Computed values

## MnCo3Ga2 (Cmmm)
PBEsol results
near-Fermi-level density of states (DOS, window half-width ≈ 0.4 eV): 0.661 states/eV per atom
spin polarisation near the Fermi level: 39.45 %
maximum atom-resolved spin moment: 2.724 Bohr magnetons